monoclinic Cs3Ca2PuO6 (C2/m, #12) by r2SCAN → nearest neighbours (Pu–O) 2.17 Å, nearest neighbours (Ca–O) 2.43 Å, nearest neighbours (Cs–O) 3.00 Å
orthorhombic Ca5LaMg6 (Immm, #71) by r2SCAN → bulk modulus 28 GPa
orthorhombic Ca5ScMg6 (Immm, #71) by r2SCAN → states at the Fermi level 0.77 per eV per atom
KCdPO4 (Cmcm) by r2SCAN → energy above hull 25 meV/atom, cohesive energy 4.56 eV/atom, density 4.36 g/cm³
monoclinic Ni2Pt3Cu4 (C2/m, #12) by r2SCAN → formation energy -0.10 eV/atom
MoMn (R-3m) by r2SCAN → formation energy 0.11 eV/atom
monoclinic Ca8Ag2Ga (Cm, #8) by r2SCAN → formation energy -0.16 eV/atom
hexagonal Y5In3Al (P6_3/mcm, #193) by r2SCAN (remark: metallic, and in good metals electrons carry most of the heat) → bulk over shear modulus 1.67, longitudinal sound speed 4.37 km/s, transverse sound speed 2.52 km/s, mean sound speed 2.80 km/s, Debye temperature 277 K, minimum lattice thermal conductivity 0.58 W/(m K)
tetragonal Zr2MnRh (P4/mmm, #123) by r2SCAN → log moment slope with log volume 1.35, hydrostatic bulk modulus 115 GPa
rhombohedral NaScPo2 (R-3m, #166) by r²SCAN+rVV10 → mean electron effective mass 0.68 m_e
trigonal CaAlGe2 (P-3m1, #164) by r2SCAN → states at the Fermi level per eV per atom of its element (Ca 3d) 0.082, states at the Fermi level per eV per atom of its element (Al 3p) 0.027, states at the Fermi level per eV per atom of its element (Ge 4s) 0.016, states at the Fermi level per eV per atom of its element (Ge 4p) 0.049
monoclinic BaAg2RuF8 (P2/m, #10) by r2SCAN → field gradient Vzz (Ag) 9.88 ×10²¹ V/m², field gradient's asymmetry (Ag) 0.11, field gradient Vzz (Ba) -14.8 ×10²¹ V/m², field gradient's asymmetry (Ba) 0.69, quadrupole coupling size (Ba) 84.6 MHz, highest NQR line (Ba) 45.5 MHz
tetragonal La2MgIr4P3 (P-4m2, #115) by r2SCAN → formation energy -1.00 eV/atom
La2ZnS4 (Pnma) by r²SCAN+rVV10 shifted to the HSE06 gap → refractive index at 589 nm (along a) 2.42, refractive index at 589 nm (along b) 2.44, refractive index at 589 nm (along c) 2.39
monoclinic La2IrZnIn (P2_1/m, #11) by r2SCAN → states at Fermi level with spin-orbit coupling 0.59 per eV per atom
AcAuGa6 (P4/mmm) by r2SCAN → states at Fermi level with spin-orbit coupling 0.22 per eV per atom
orthorhombic MgAg14Sb (Amm2, #38) by r2SCAN → quadrupole coupling size (Sb) 138 MHz, highest NQR line (Sb) 40.7 MHz
triclinic KYb(SO4)2 (P-1, #2) by r2SCAN → magnetisation 0.074 T
trigonal KBa2RhH8 (P-3m1, #164) by r2SCAN → hole mass (in the ab plane) 0.54 m_e, hole mass (along c) 0.76 m_e
orthorhombic YRuCu (Imma, #74) by r2SCAN → volume 17.0 Å³/atom
tetragonal La2Ni4Ge3Sb (P4mm, #99) by r2SCAN → states at the Fermi level 0.68 per eV per atom
tetragonal BiCrGeO6 (P4_2nm, #102) by r²SCAN+U → formation energy -1.67 eV/atom
orthorhombic YbPd2Si (Pnma, #62) by r2SCAN → field gradient Vzz (Pd) 6.82 ×10²¹ V/m², field gradient's asymmetry (Pd) 0.81, quadrupole coupling size (Pd) 109 MHz, highest NQR line (Pd) 29.7 MHz, field gradient Vzz (Si) 1.77 ×10²¹ V/m², field gradient's asymmetry (Si) 0.42
orthorhombic Y3CuS (Pnma, #62) by r2SCAN → permittivity at 633 nm (ε1) -3.0, permittivity at 633 nm (ε2) 12